First-principles data

tetragonal NbMo2CrN2 in P4mm
functional: DFT-PBEsol
density of states within about 0.2 eV of the Fermi level: 0.408 states/eV per atom
spin polarisation near the Fermi level: 10.95 %
largest spin moment on one atom: 1.983 μB
magnetocrystalline anisotropy (positive for an easy axis): 0.034 meV/atom
magnetocrystalline anisotropy per volume (positive for an easy axis): 0.472 MJ/m³
orbital moment of the most magnetic element: -0.043 μB

trigonal Li3LuBi2 in P-3m1
functional: r2SCAN-L
density of states within about 0.2 eV of the Fermi level: 0.068 states/eV per atom

tetragonal Ba2CoCuN in P4/mmm
functional: LAK
density of states within about 0.2 eV of the Fermi level: 0.456 states/eV per atom

tetragonal Zr8W in I4/mmm, biaxial ε_∥ = +1%, (001) plane
functional: HSE12
density of states within about 0.2 eV of the Fermi level: 1.153 states/eV per atom

Ru4CoAl5 in P4/mmm
functional: DFT-PBEsol
density of states within about 0.2 eV of the Fermi level: 0.707 states/eV per atom

orthorhombic TiNiSi3 in Cmmm, using the ZrNiSi3 cell parameters
functional: DFT-PBEsol
density of states within about 0.2 eV of the Fermi level: 0.312 states/eV per atom

hexagonal TiMnAs in P-62m
functional: DFT (LDA)
density of states within about 0.2 eV of the Fermi level: 0.767 states/eV per atom
spin polarisation near the Fermi level: 6.38 %
largest spin moment on one atom: 0.311 μB

trigonal Ga2AlBP3Sb in P3m1, biaxial ε_∥ = -0.75%, (0001) plane
functional: DFT-HSE06
density of states within about 0.2 eV of the Fermi level: 0.107 states/eV per atom

trigonal Zr3Se2Te4 in P-3m1
functional: SOGGA
density of states within about 0.2 eV of the Fermi level: 0.303 states/eV per atom

monoclinic Sn4GeSiC2 in Pm, P = 8 GPa
functional: DFT-PBEsol
density of states within about 0.2 eV of the Fermi level: 0.270 states/eV per atom

hexagonal SnSe2 (tin diselenide) in P63/mmc
functional: SG4
density of states within about 0.2 eV of the Fermi level: 0.414 states/eV per atom

monoclinic Co3PdGe4 in C2/m
functional: DFT (LDA)
density of states within about 0.2 eV of the Fermi level: 0.652 states/eV per atom

orthorhombic CsNaMgPb in Ama2, uniaxial strain ε = -1.5% along [001]
functional: DFT-r2SCAN
remark: doubtful: the average over energy may be far from the value at the Fermi level itself, and can even change the other way
density of states within about 0.2 eV of the Fermi level: 0.270 states/eV per atom

NaFeP in P4/nmm, at 1.5 GPa
functional: BLYP
density of states within about 0.2 eV of the Fermi level: 0.385 states/eV per atom

tetragonal FeNiAl2 in P4/mmm
functional: PBEsol+SOC
density of states within about 0.2 eV of the Fermi level: 0.570 states/eV per atom

gray As in R-3m, +4.5% uniaxial strain along [11-20]
functional: MS-B86bl
remark: doubtful: the k-mesh, or the interpolation on it, may be too coarse
density of states within about 0.2 eV of the Fermi level: 0.096 states/eV per atom

Ti2Cu3 in P4/nmm, +1.12% shear strain between [100] and [001]
functional: DFT-PBEsol
density of states within about 0.2 eV of the Fermi level: 0.484 states/eV per atom
spin polarisation near the Fermi level: -4.46 %
largest spin moment on one atom: 0.239 μB
energy relative to the unstrained cell: 0.465 meV/atom
shear stress: 0.996 GPa

cubic PbSrCrSnO6 in F-43m
functional: SCAN
remark: doubtful: the average over energy may be far from the value at the Fermi level itself, and can even change the other way
density of states within about 0.2 eV of the Fermi level: 0.408 states/eV per atom

VRu4Ge3 in I4/mmm
functional: DFT (LDA)
density of states within about 0.2 eV of the Fermi level: 0.532 states/eV per atom
largest spin moment on one atom: 0.738 μB

hexagonal MnAl6Ge2 in P-62m, using the MnAl6Sn2 cell parameters
functional: DFT-r2SCAN
density of states within about 0.2 eV of the Fermi level: 0.344 states/eV per atom
spin polarisation near the Fermi level: -12.30 %
largest spin moment on one atom: 1.898 μB

WGe2 in I4/mmm, +1.2% biaxial strain in the (110) plane
functional: HSE12s
density of states within about 0.2 eV of the Fermi level: 0.129 states/eV per atom
energy relative to the unstrained cell: 6.640 meV/atom
mean in-plane stress, positive in tension: 5.809 GPa

Hf2MoSe3Te3 in P3m1
functional: TM
density of states within about 0.2 eV of the Fermi level: 0.337 states/eV per atom

trigonal Pd2In3 in P-3m1
functional: BEEF-vdW
density of states within about 0.2 eV of the Fermi level: 0.332 states/eV per atom

tetragonal Sc4BiS3 in I4/mmm, [110] axis strained by +2%, remaining dimensions unchanged
functional: DFT-r2SCAN
density of states within about 0.2 eV of the Fermi level: 0.490 states/eV per atom
energy relative to the unstrained cell: 3.417 meV/atom
uniaxial stress, positive in tension: 2.775 GPa

hexagonal Sn2GePb in P-6m2, biaxially strained by +1.6% in the (10-10) plane, cell otherwise fixed
functional: DFT-r2SCAN
density of states within about 0.2 eV of the Fermi level: 0.150 states/eV per atom
energy relative to the unstrained cell: 4.632 meV/atom
mean in-plane stress, positive in tension: 1.478 GPa

IrCu in Pm-3m
functional: r2SCAN+SOC
density of states within about 0.2 eV of the Fermi level: 0.951 states/eV per atom
largest spin moment on one atom: 0.678 μB
largest orbital moment on one atom, in size: 0.157 μB

MoAu4 in I4/mmm
functional: PBEsol+D3(BJ)-ATM
density of states within about 0.2 eV of the Fermi level: 0.444 states/eV per atom

orthorhombic Zr2TiBi in Cmcm
functional: WC
density of states within about 0.2 eV of the Fermi level: 1.095 states/eV per atom

cubic VCo3 in Pm-3m, biaxial ε_∥ = +2%, (111) plane
functional: SOGGA
density of states within about 0.2 eV of the Fermi level: 0.924 states/eV per atom
mean Fermi velocity: 2.628 10⁵ m/s
energy relative to the unstrained cell: 15.89 meV/atom
mean in-plane stress, positive in tension: 11.79 GPa

CdTa2Mo in P4/mmm
functional: DFT-r2SCAN
remark: doubtful
density of states within about 0.2 eV of the Fermi level: 0.335 states/eV per atom
mean Fermi velocity: 3.024 10⁵ m/s

shandite-type Ni3In2Se2, biaxial ε_∥ = +2%, (0001) plane
functional: optB88-vdW
density of states within about 0.2 eV of the Fermi level: 0.587 states/eV per atom

cubic NiZn in Pm-3m, using the NiNb cell parameters
functional: OFR2
density of states within about 0.2 eV of the Fermi level: 0.693 states/eV per atom
mean Fermi velocity: 4.242 10⁵ m/s
largest spin moment on one atom: 0.001 μB